According to PBEsol, Ba2ScNbO6 [P4/mmm] (-2% biaxial strain in the (001) plane) (remark: doubtful) has a m_h* (harmonic average over directions) of 1.578 m_0.
According to PET-OMat-S+D3(BJ) (machine-learned potential), Sc6Se2Te7 [C2/m, no. 12] has a polycrystalline shear modulus in the Voigt-Reuss-Hill approximation of 21.49 GPa, a VRH Young's modulus of 52.78 GPa and a ν_H of 0.228.
At the PBE level, Ca4Al6O12S [I-43m] shows a ν_H of 0.345, an aggregate compressional wave velocity V_P of 7.344 km s⁻¹, a v_t (polycrystal) of 3.575 km s⁻¹ and a θ_D from elastic constants of 471.1 K.
At the PW91 level, TaSiC2 [P3m1, no. 156] shows a formation enthalpy of -0.03 eV/atom.